Relaxed structures from a DFT study of interstitial H near the interface of amorphous Al2O3 on β-Ga2O3(-201)

They can include metastable forms and reference structures, such as a clean host or a free molecule. Learned potentials proposed many of the starting structures, and made any amorphous part.

A periodic cell (Al48Ga60HO162, charge -1), relaxed in r2SCAN:
271
Lattice="10.5862 0 0 0.3246 10.5813 0 0 0 25.3893" pbc="T T T"
Al 0.442 9.986 0.019
Ga 5.933 8.702 0.12
Ga 3.636 6.72 0.229
Ga 9.883 2.306 0.319
Ga 1.673 4.341 0.297
Ga 7.83 0.163 0.429
O 3.359 4.909 0.826
O 5.417 6.971 0.816
O 1.001 2.752 1.032
O 7.577 9.098 1.039
O 6.198 4.03 1.148
O 0.343 5.548 1.088
O 4.745 9.991 1.131
O 9.586 0.505 1.181
O 3.867 1.944 1.234
O 8.35 6.158 1.172
O 6.643 1.432 1.283
O 2.586 7.734 1.327
O 10.464 8.524 1.323
O 1.832 10.469 1.315
O 8.817 3.396 1.429
Ga 6.447 5.906 2.016
Ga 4.313 3.792 2.059
Ga 2.058 1.662 2.193
Ga 1.011 7.209 2.244
Ga 8.671 8.052 2.185
Ga 3.194 9.321 2.182
Ga 5.059 0.819 2.415
Ga 7.26 2.915 2.47
Ga 9.388 4.963 2.463
Ga 10.831 10.145 2.626
O 4.932 5.324 3.133
O 2.766 3.229 3.179
O 7.112 7.382 3.172
O 3.301 0.418 3.302
O 5.499 2.547 3.334
O 9.878 6.74 3.268
O 7.663 4.656 3.357
O 2.054 6.061 3.444
O 4.271 8.218 3.44
O 1.47 8.87 3.421
O 0.619 1.12 3.474
O 9.246 9.477 3.46
O 6.437 10.282 3.531
O 8.309 1.794 3.618
O 10.511 3.959 3.59
Ga 3.775 6.516 3.945
Ga 5.977 8.557 4.017
Ga 9.997 2.291 4.148
Ga 1.655 4.378 4.063
Ga 7.781 0.126 4.158
Ga 3.189 0.543 5.15
Ga 9.752 6.899 5.133
Ga 5.377 2.666 5.185
Ga 7.559 4.785 5.199
Ga 1.379 8.974 5.255
O 4.888 0.982 5.731
O 9.259 5.227 5.742
O 7.069 3.104 5.764
O 0.845 7.299 5.755
O 3.063 9.457 5.766
O 4.226 3.855 5.949
O 1.493 4.502 5.939
O 6.412 5.979 5.949
O 3.665 6.621 5.867
O 5.863 8.727 5.908
O 7.688 0.276 6.005
O 2.06 1.728 5.979
O 9.87 2.405 6.004
O 8.611 8.073 5.958
O 10.792 10.185 5.995
Ga 4.855 5.398 6.94
Ga 4.101 8.366 6.94
Ga 0.504 1.149 6.995
Ga 8.109 2.042 7.014
Ga 2.681 3.267 6.976
Ga 10.292 4.157 6.987
Ga 1.903 6.246 6.954
Ga 7.056 7.504 6.961
Ga 9.235 9.603 6.994
Ga 6.256 10.497 6.974
O 9.321 0.79 8.017
O 6.554 1.456 8.01
O 0.919 2.912 8.004
O 8.738 3.582 8.021
O 3.108 5.035 7.988
O 0.356 5.67 8.014
O 5.281 7.138 7.977
O 2.532 7.79 7.965
O 7.466 9.243 7.995
O 4.721 9.902 7.987
O 1.542 0.074 8.233
O 3.722 2.203 8.215
O 5.896 4.338 8.211
O 8.091 6.438 8.219
O 10.275 8.536 8.232
Ga 3.244 0.515 8.764
Ga 5.409 2.659 8.778
Ga 7.583 4.773 8.8
Ga 9.784 6.859 8.799
Ga 1.389 8.967 8.786
Ga 5.178 7.266 9.843
Ga 9.214 0.911 9.875
Ga 0.796 3.049 9.862
Ga 2.984 5.163 9.855
Ga 7.362 9.371 9.858
O 0.324 1.361 10.427
O 2.501 3.476 10.405
O 4.679 5.596 10.425
O 6.874 7.688 10.413
O 9.054 9.808 10.427
O 5.876 0.004 10.598
O 3.13 0.64 10.628
O 8.065 2.118 10.65
O 5.316 2.778 10.64
O 10.225 4.242 10.644
O 4.007 8.452 10.611
O 7.487 4.896 10.667
O 1.833 6.349 10.666
O 9.676 6.992 10.669
O 1.26 9.09 10.65
Ga 6.499 1.533 11.643
Ga 3.554 2.408 11.644
Ga 4.656 9.99 11.622
Ga 1.367 0.274 11.652
Ga 8.681 3.664 11.679
Ga 5.721 4.533 11.685
Ga 0.265 5.774 11.695
Ga 7.898 6.636 11.708
Ga 2.466 7.879 11.674
Ga 10.095 8.736 11.691
O 2.013 1.809 12.643
O 4.157 3.95 12.64
O 10.713 10.292 12.644
O 4.755 1.177 12.693
O 6.942 3.309 12.734
O 6.332 6.07 12.681
O 8.532 8.175 12.667
O 2.878 9.6 12.689
O 7.538 0.452 12.837
O 1.315 4.681 12.839
O 9.118 5.411 12.787
O 0.689 7.515 12.814
O 5.709 8.913 12.79
O 9.742 2.588 12.866
O 3.485 6.844 12.934
Ga 9.228 0.908 13.371
Ga 0.858 3.002 13.382
Ga 3.001 5.146 13.414
Ga 7.374 9.358 13.416
Ga 5.185 7.281 13.451
Al 4.691 1.208 14.501
Al 6.867 3.407 14.539
Al 2.809 9.7 14.481
Al 9.1 5.478 14.62
Al 0.589 7.586 14.648
O 4.486 10.147 14.889
O 6.316 1.769 14.978
O 1.331 0.27 15.141
O 8.535 3.843 15.084
O 0.188 5.892 15.141
O 9.12 0.994 15.209
O 5.657 4.568 15.213
O 2.849 4.947 15.199
O 2.185 8.185 15.193
O 7.281 9.504 15.249
O 0.841 3.01 15.251
O 7.99 6.671 15.323
O 5.352 7.429 15.267
O 3.566 2.29 15.353
O 10.001 8.729 15.386
Al 6.384 6.137 16.001
Al 7.293 0.667 16.127
Al 1.916 1.711 16.056
Al 4.079 3.91 16.088
Al 1.265 4.66 16.169
Al 5.541 9.084 16.164
Al 10.551 10.31 16.188
Al 9.556 2.651 16.269
Al 8.444 8.304 16.412
O 5.686 0.171 17.045
Al 2.516 8.115 17.012
O 0.136 1.342 17.121
O 7.935 2.223 17.099
O 10.384 4.08 17.181
O 3.984 9.21 17.221
O 8.729 10.177 17.23
H 1.125 6.959 17.287
O 6.714 8.06 17.309
O 2.538 3.983 17.358
O 6.945 5.23 17.408
O 1.099 9.407 17.433
O 3.485 6.71 17.512
O 2.63 1.069 17.588
O 5.049 3.55 17.658
O 9.265 7.218 17.685
Al 4.136 0.195 17.929
Al 6.931 3.397 18.136
Al 1.126 0.369 18.285
Al 8.245 5.907 18.371
Al 0.261 7.534 18.65
Al 3.712 4.076 18.696
Al 7.756 0.514 18.818
Al 10.206 4.081 18.934
O 8.449 4.212 19.007
O 6.545 1.862 19.138
Al 6.62 8.218 19.099
Al 3.59 7.03 19.196
O 10.653 5.771 19.492
O 2.057 7.888 19.526
O 4.352 0.303 19.697
O 7.51 6.789 19.698
O 4.909 8.148 19.705
O 7.507 9.603 19.696
O 4.053 5.438 19.809
O 9.091 0.692 19.907
O 3.449 2.845 19.95
O 0.47 2.879 19.88
O 10.255 8.601 19.936
O 1.131 0.132 19.961
Al 5.158 1.998 20.285
Al 4.338 9.503 20.764
Al 10.52 1.266 20.901
Al 1.953 3.091 20.875
O 5.846 3.638 20.937
Al 1.215 9.05 20.858
Al 9.02 9.606 20.882
Al 0.315 5.843 21.254
Al 4.949 5.175 21.387
Al 7.941 6.487 21.385
O 1.649 4.714 21.627
O 9.221 5.248 21.818
O 2.863 9.346 21.787
O 8.598 8.022 21.926
O 10.554 10.243 21.933
O 5.38 1.367 21.96
O 1.529 1.813 21.956
O 6.329 6.226 21.98
O 0.861 7.349 21.993
O 5.464 9.158 22.086
O 9.448 2.212 22.233
O 8.09 10.498 22.345
O 3.955 6.426 22.401
O 4.163 4.027 22.612
Al 5.606 3.009 22.727
Al 6.408 10.52 22.719
Al 8.861 3.751 22.875
Al 5.377 7.493 22.921
Al 2.791 5.03 23.038
Al 9.22 0.655 23.207
O 7.159 3.697 23.468
Al 3.056 9.443 23.571
Al 1.728 1.824 23.679
Al 0.916 7.398 23.734
Al 8.564 8.308 23.669
O 6.87 7.891 24.013
O 3.012 0.569 24.107
O 2.037 3.539 24.053
O 9.807 7.069 24.243
O 2.065 6.148 24.315
O 4.216 8.229 24.291
O 1.476 8.978 24.268
O 0.22 1.075 24.358
O 5.29 2.368 24.412
O 9.69 4.165 24.416
O 9.376 9.745 24.417
O 6.138 10.446 24.485
O 8.236 1.685 24.687
Al 4.461 0.963 25.141
Al 6.81 2.891 25.126
Al 9.538 5.685 25.295

A periodic cell (Al48Ga60HO162, net moment 1 μB), relaxed in r2SCAN:
271
Lattice="10.5862 0 0 0.3246 10.5813 0 0 0 25.3893" pbc="T T T"
Al 0.468 9.932 0.044
Ga 5.974 8.679 0.134
Ga 3.689 6.646 0.238
Ga 7.833 0.143 0.427
Ga 9.884 2.243 0.363
Ga 1.699 4.221 0.473
O 3.392 4.843 0.814
O 5.459 6.935 0.776
O 7.619 9.067 1.023
O 0.991 2.653 1.086
O 0.412 5.508 1.068
O 4.771 9.949 1.095
O 9.596 0.465 1.179
O 3.891 1.904 1.239
O 6.212 4.015 1.158
O 8.397 6.129 1.159
O 6.66 1.435 1.25
O 2.612 7.692 1.275
O 10.498 8.49 1.304
O 1.854 10.425 1.314
O 8.811 3.387 1.39
Ga 6.465 5.877 2.025
Ga 4.352 3.753 2.094
Ga 2.086 1.591 2.242
Ga 8.699 8.018 2.19
Ga 3.22 9.267 2.173
Ga 1.048 7.182 2.254
Ga 5.073 0.785 2.426
Ga 7.278 2.893 2.487
Ga 9.387 4.942 2.485
Ga 10.851 10.105 2.642
O 4.948 5.303 3.123
O 7.128 7.354 3.148
O 2.768 3.206 3.153
O 3.325 0.373 3.298
O 5.514 2.515 3.333
O 9.905 6.71 3.256
O 7.675 4.63 3.357
O 2.085 6.021 3.422
O 4.297 8.177 3.41
O 1.5 8.822 3.407
O 0.637 1.069 3.49
O 9.265 9.44 3.451
O 6.467 10.244 3.499
O 8.338 1.755 3.589
O 10.532 3.918 3.561
Ga 3.796 6.486 3.967
Ga 5.996 8.524 4.021
Ga 1.669 4.351 4.078
Ga 7.801 0.094 4.161
Ga 10.018 2.257 4.159
Ga 9.763 6.873 5.135
Ga 3.204 0.511 5.16
Ga 5.388 2.639 5.197
Ga 7.569 4.76 5.211
Ga 1.392 8.942 5.252
O 4.906 0.948 5.72
O 9.276 5.196 5.731
O 0.86 7.266 5.746
O 7.086 3.072 5.754
O 3.078 9.421 5.757
O 4.23 3.833 5.937
O 1.499 4.478 5.941
O 6.416 5.956 5.942
O 3.673 6.598 5.872
O 8.615 8.048 5.947
O 5.87 8.703 5.903
O 7.696 0.252 6
O 2.07 1.706 5.965
O 9.879 2.381 6.004
O 10.802 10.157 5.979
Ga 4.862 5.372 6.94
Ga 4.109 8.341 6.947
Ga 0.514 1.123 6.984
Ga 8.115 2.017 7.018
Ga 2.69 3.241 6.973
Ga 10.299 4.133 6.993
Ga 1.909 6.222 6.962
Ga 7.062 7.48 6.956
Ga 9.243 9.578 6.982
Ga 6.264 10.472 6.978
O 9.329 0.763 8.006
O 6.561 1.43 8.019
O 0.93 2.886 8
O 8.745 3.557 8.029
O 3.118 5.008 7.99
O 0.363 5.645 8.021
O 5.29 7.112 7.979
O 2.541 7.764 7.971
O 7.471 9.218 7.993
O 4.728 9.878 7.993
O 1.544 0.06 8.232
O 3.726 2.186 8.221
O 5.895 4.316 8.22
O 8.087 6.42 8.226
O 10.273 8.52 8.232
Ga 3.248 0.495 8.762
Ga 5.414 2.636 8.787
Ga 7.584 4.752 8.801
Ga 9.786 6.838 8.79
Ga 1.392 8.949 8.771
Ga 0.801 3.026 9.85
Ga 2.993 5.136 9.849
Ga 5.179 7.241 9.837
Ga 7.356 9.35 9.847
Ga 9.208 0.89 9.852
O 0.307 1.349 10.441
O 2.492 3.463 10.436
O 6.863 7.679 10.447
O 9.04 9.799 10.445
O 4.676 5.581 10.46
O 3.123 0.632 10.635
O 4.015 8.428 10.624
O 1.26 9.075 10.642
O 6.194 10.555 10.617
O 8.057 2.086 10.652
O 5.306 2.762 10.661
O 10.232 4.216 10.65
O 7.48 4.88 10.681
O 1.843 6.316 10.684
O 9.673 6.974 10.669
Ga 1.364 0.264 11.627
Ga 6.487 1.509 11.632
Ga 8.678 3.634 11.645
Ga 4.649 9.969 11.615
Ga 3.539 2.392 11.658
Ga 5.715 4.513 11.701
Ga 0.273 5.746 11.674
Ga 7.896 6.618 11.702
Ga 2.467 7.863 11.651
Ga 10.093 8.712 11.659
O 4.736 1.157 12.713
O 1.997 1.789 12.678
O 6.947 3.279 12.742
O 4.152 3.929 12.686
O 6.341 6.045 12.736
O 8.542 8.148 12.696
O 2.879 9.6 12.673
O 10.725 10.252 12.657
O 9.13 5.397 12.771
O 0.686 7.514 12.795
O 7.507 0.438 12.861
O 9.708 2.578 12.877
O 1.293 4.68 12.901
O 5.676 8.911 12.857
O 3.462 6.853 12.966
Ga 9.22 0.875 13.305
Ga 0.829 2.988 13.403
Ga 2.989 5.142 13.415
Ga 7.369 9.332 13.41
Ga 5.169 7.26 13.461
Al 2.781 9.735 14.43
Al 4.656 1.198 14.499
Al 6.892 3.349 14.521
Al 9.15 5.481 14.557
Al 0.559 7.642 14.587
O 6.282 1.738 15.01
O 4.436 10.149 14.958
O 8.56 3.86 15.101
O 1.283 0.241 15.171
O 9.086 0.954 15.17
O 5.689 4.495 15.215
O 2.955 5.069 15.246
O 0.197 5.968 15.155
O 2.152 8.242 15.169
O 0.701 2.92 15.262
O 8.03 6.637 15.339
O 5.343 7.356 15.327
O 7.259 9.463 15.268
O 3.516 2.301 15.354
O 9.982 8.727 15.424
Al 6.43 6.04 15.905
Al 1.855 1.715 16.013
Al 7.258 0.625 16.124
Al 9.565 2.561 16.086
Al 4.098 3.871 16.083
Al 5.553 9.036 16.169
Al 10.493 10.326 16.186
Al 1.531 5.248 16.401
Al 8.455 8.262 16.427
O 7.956 2.235 17.047
H 9.943 5.127 17.022
Al 2.339 8.35 16.968
O 5.641 0.11 17.075
O 0.074 1.4 17.141
O 10.519 4.366 17.235
O 8.726 10.192 17.238
O 3.948 9.055 17.268
O 2.655 4.178 17.415
O 6.881 5.241 17.413
O 1.546 6.806 17.36
O 6.771 8.067 17.369
O 1.027 9.474 17.47
O 2.584 1.044 17.558
O 5.084 3.481 17.661
O 9.326 7.095 17.713
Al 4.081 0.147 17.924
Al 6.957 3.383 18.073
Al 1.049 0.45 18.309
Al 8.109 5.976 18.407
Al 3.813 4.114 18.723
Al 0.359 7.416 18.736
Al 7.814 0.539 18.826
O 8.475 4.275 18.947
Al 10.211 4.14 19.039
Al 6.609 8.305 19.139
O 6.639 1.914 19.167
O 4.175 5.567 19.647
O 10.745 5.754 19.61
O 2.09 7.9 19.64
O 4.369 0.453 19.668
O 4.904 8.362 19.708
O 7.554 9.648 19.718
O 0.493 2.875 19.85
O 7.446 6.833 19.768
O 9.175 0.698 19.877
O 10.292 8.584 19.931
O 1.181 0.167 19.971
O 3.486 2.944 20.001
Al 3.608 7.18 20.117
Al 5.224 2.067 20.283
Al 1.956 3.074 20.849
Al 4.407 9.729 20.812
Al 10.544 1.262 20.93
Al 1.229 9.099 20.882
Al 9.058 9.609 20.892
O 5.821 3.722 20.958
Al 5.031 5.297 21.345
Al 0.338 5.836 21.363
Al 7.982 6.506 21.439
O 1.666 4.659 21.699
O 9.24 5.235 21.831
O 4.096 6.86 21.792
O 2.917 9.428 21.782
O 8.652 8.039 21.949
O 10.603 10.237 21.927
O 5.4 1.473 21.972
O 1.575 1.822 21.967
O 0.911 7.349 22.025
O 6.404 6.227 22.104
O 5.562 9.313 22.071
O 9.506 2.211 22.229
O 8.151 10.571 22.306
Al 6.168 0.068 22.75
Al 5.614 3.129 22.772
O 4.288 4.393 22.755
Al 5.483 7.646 22.84
Al 8.895 3.727 22.909
Al 9.259 0.652 23.236
Al 2.658 4.75 23.202
O 7.198 3.696 23.489
Al 3.109 9.412 23.578
Al 1.744 1.715 23.699
Al 8.633 8.279 23.709
Al 0.991 7.374 23.767
O 6.921 7.96 23.995
O 3.066 0.532 24.105
O 2.069 3.398 24.168
O 2.209 6.138 24.215
O 9.875 7.028 24.246
O 4.275 8.163 24.183
O 1.531 8.96 24.271
O 0.24 1.022 24.359
O 5.281 2.412 24.409
O 9.768 4.148 24.397
O 9.419 9.724 24.401
O 6.208 10.494 24.498
O 8.271 1.663 24.667
Al 4.503 0.964 25.157
Al 6.828 2.874 25.162
Al 9.594 5.642 25.308

A periodic cell (Al48Ga60HO162, charge +1), relaxed in HSE06:
271
Lattice="10.5862 0 0 0.3246 10.5813 0 0 0 25.3893" pbc="T T T"
Al 0.466 9.928 0.032
Ga 5.972 8.675 0.114
Ga 3.678 6.647 0.234
Ga 7.83 0.14 0.424
Ga 9.875 2.242 0.361
Ga 1.686 4.225 0.453
O 3.374 4.846 0.821
O 5.449 6.936 0.771
O 7.61 9.067 1.017
O 0.984 2.658 1.079
O 0.402 5.509 1.069
O 4.767 9.952 1.1
O 9.592 0.46 1.172
O 3.885 1.904 1.242
O 6.203 4.012 1.162
O 8.394 6.128 1.166
O 6.654 1.432 1.257
O 2.611 7.689 1.289
O 10.49 8.489 1.312
O 1.846 10.422 1.319
O 8.808 3.383 1.405
Ga 6.451 5.883 2.019
Ga 4.338 3.757 2.088
Ga 2.074 1.597 2.235
Ga 8.689 8.023 2.184
Ga 3.215 9.275 2.163
Ga 1.038 7.189 2.253
Ga 5.063 0.792 2.421
Ga 7.267 2.899 2.482
Ga 9.374 4.946 2.48
Ga 10.841 10.107 2.629
O 4.931 5.313 3.117
O 7.112 7.364 3.142
O 2.754 3.212 3.155
O 3.312 0.384 3.299
O 5.502 2.523 3.335
O 9.891 6.715 3.261
O 7.663 4.636 3.36
O 2.071 6.029 3.43
O 4.285 8.185 3.416
O 1.481 8.831 3.412
O 9.249 9.453 3.444
O 0.617 1.077 3.481
O 6.453 10.254 3.506
O 8.322 1.766 3.599
O 10.517 3.926 3.567
Ga 3.78 6.496 3.956
Ga 5.983 8.536 4.01
Ga 1.653 4.358 4.068
Ga 7.789 0.104 4.154
Ga 10.004 2.264 4.15
Ga 9.754 6.881 5.133
Ga 3.19 0.52 5.157
Ga 5.376 2.648 5.194
Ga 7.558 4.768 5.208
Ga 1.378 8.954 5.251
O 4.89 0.961 5.714
O 9.261 5.208 5.725
O 0.846 7.28 5.742
O 7.07 3.084 5.75
O 3.062 9.433 5.75
O 1.494 4.486 5.934
O 3.666 6.604 5.864
O 5.861 8.707 5.894
O 7.683 0.259 5.994
O 2.063 1.71 5.975
O 9.87 2.391 5.998
O 4.226 3.837 5.952
O 6.411 5.958 5.955
O 8.61 8.053 5.955
O 10.794 10.164 5.992
Ga 4.848 5.385 6.94
Ga 4.095 8.354 6.938
Ga 0.498 1.137 6.984
Ga 8.1 2.032 7.011
Ga 2.675 3.255 6.971
Ga 10.285 4.146 6.985
Ga 1.896 6.234 6.955
Ga 7.048 7.493 6.952
Ga 9.228 9.592 6.982
Ga 6.25 10.486 6.968
O 9.307 0.785 8.004
O 6.536 1.452 8.001
O 0.911 2.908 7.996
O 8.722 3.581 8.009
O 3.098 5.03 7.989
O 0.34 5.666 8.001
O 5.27 7.132 7.974
O 2.518 7.786 7.952
O 7.45 9.237 7.986
O 4.707 9.899 7.973
O 1.532 0.072 8.227
O 3.712 2.2 8.218
O 5.883 4.329 8.22
O 8.074 6.434 8.222
O 10.26 8.533 8.227
Ga 3.231 0.513 8.753
Ga 5.396 2.653 8.783
Ga 7.568 4.769 8.796
Ga 9.77 6.856 8.782
Ga 1.374 8.966 8.765
Ga 0.784 3.048 9.848
Ga 5.164 7.26 9.834
Ga 7.339 9.372 9.841
Ga 9.186 0.917 9.853
Ga 2.977 5.156 9.852
O 0.291 1.369 10.413
O 2.475 3.483 10.417
O 4.662 5.6 10.438
O 6.847 7.7 10.425
O 9.022 9.822 10.418
O 3.111 0.645 10.62
O 8.034 2.117 10.638
O 10.217 4.237 10.646
O 3.999 8.441 10.619
O 1.245 9.09 10.63
O 6.184 10.573 10.621
O 5.286 2.781 10.653
O 7.468 4.902 10.67
O 1.829 6.335 10.681
O 9.661 6.995 10.655
Ga 1.339 0.289 11.616
Ga 6.468 1.542 11.632
Ga 8.657 3.66 11.646
Ga 10.073 8.744 11.647
Ga 4.625 9.993 11.606
Ga 3.521 2.42 11.657
Ga 5.689 4.542 11.703
Ga 0.252 5.769 11.672
Ga 7.879 6.642 11.692
Ga 2.451 7.879 11.651
O 1.969 1.822 12.637
O 10.69 10.294 12.626
O 4.717 1.187 12.71
O 6.918 3.318 12.734
O 4.112 3.972 12.663
O 6.316 6.082 12.706
O 8.511 8.189 12.659
O 2.855 9.622 12.655
O 7.502 0.479 12.843
O 9.107 5.437 12.766
O 0.66 7.544 12.784
O 5.65 8.93 12.837
O 9.695 2.602 12.851
O 1.26 4.714 12.904
O 3.445 6.863 12.966
Ga 9.207 0.916 13.339
Ga 0.809 3.013 13.39
Ga 2.953 5.163 13.45
Ga 7.339 9.38 13.358
Ga 5.149 7.282 13.457
Al 2.765 9.756 14.413
Al 4.649 1.227 14.506
Al 6.87 3.402 14.523
Al 9.108 5.514 14.562
Al 0.53 7.678 14.572
O 4.417 10.171 14.934
O 6.273 1.787 14.998
O 1.274 0.262 15.144
O 8.526 3.906 15.081
O 2.128 8.261 15.143
O 9.077 0.998 15.183
O 0.73 2.934 15.23
O 5.655 4.549 15.217
O 10.703 6.043 15.203
O 7.231 9.52 15.217
O 2.866 5.052 15.267
O 8.005 6.707 15.327
O 5.333 7.394 15.313
O 3.513 2.32 15.362
O 9.956 8.776 15.408
Al 6.422 6.085 15.92
Al 1.847 1.723 16.01
Al 7.287 0.719 16.107
Al 4.061 3.902 16.103
Al 5.518 9.083 16.143
Al 9.636 2.746 16.2
Al 10.505 10.383 16.165
Al 8.347 8.43 16.308
Al 1.399 5.143 16.458
H 9.85 6.628 16.871
Al 2.326 8.344 16.93
O 5.619 0.135 17.039
O 7.965 2.27 17.049
O 0.092 1.39 17.129
O 10.491 4.207 17.199
O 8.686 10.207 17.214
O 6.779 8.101 17.33
O 3.936 9.056 17.25
O 2.676 4.196 17.445
O 6.906 5.248 17.396
O 1.518 6.8 17.366
O 1.042 9.482 17.445
O 2.59 1.046 17.548
O 9.382 7.057 17.617
O 5.098 3.501 17.669
Al 4.078 0.153 17.913
Al 6.954 3.372 18.081
Al 1.063 0.444 18.296
Al 8.166 5.876 18.387
Al 3.831 4.108 18.742
Al 7.804 0.528 18.826
Al 0.529 7.386 18.839
Al 10.234 4.09 18.933
O 8.471 4.226 18.978
Al 6.64 8.287 19.107
O 6.63 1.894 19.161
O 10.74 5.726 19.588
O 4.371 0.434 19.659
O 4.202 5.553 19.672
O 7.566 6.846 19.695
O 2.136 7.882 19.669
O 4.942 8.337 19.706
O 7.569 9.628 19.705
O 9.168 0.671 19.877
O 0.479 2.861 19.864
O 10.33 8.563 19.916
O 1.179 0.163 19.96
O 3.493 2.928 20.007
Al 3.654 7.164 20.141
Al 5.223 2.051 20.286
Al 1.951 3.051 20.839
Al 4.429 9.713 20.802
Al 10.535 1.269 20.918
Al 1.244 9.124 20.889
Al 9.073 9.6 20.878
O 5.821 3.698 20.97
Al 5.047 5.277 21.356
Al 0.337 5.784 21.353
Al 8.019 6.502 21.396
O 1.682 4.636 21.689
O 9.243 5.22 21.834
O 4.114 6.846 21.815
O 2.932 9.417 21.773
O 8.672 8.032 21.928
O 10.61 10.226 21.917
O 5.407 1.454 21.973
O 1.57 1.808 21.966
O 6.43 6.243 22.034
O 0.91 7.3 22.014
O 5.567 9.306 22.071
O 9.497 2.196 22.237
O 8.158 10.544 22.314
Al 6.174 0.054 22.754
Al 5.614 3.11 22.772
O 4.305 4.391 22.771
Al 5.502 7.639 22.825
Al 8.887 3.716 22.912
Al 9.264 0.641 23.231
Al 2.667 4.742 23.192
O 7.192 3.684 23.496
Al 3.117 9.402 23.571
Al 1.739 1.708 23.694
Al 0.991 7.358 23.749
Al 8.64 8.281 23.683
O 6.93 7.948 23.981
O 3.06 0.523 24.106
O 2.064 3.396 24.16
O 2.215 6.127 24.216
O 9.874 7.027 24.242
O 4.287 8.16 24.182
O 1.535 8.943 24.262
O 0.238 1.015 24.36
O 5.279 2.395 24.41
O 9.751 4.145 24.406
O 9.423 9.717 24.399
O 6.203 10.48 24.5
O 8.265 1.659 24.677
Al 4.496 0.954 25.157
Al 6.82 2.865 25.161
Al 9.586 5.647 25.304
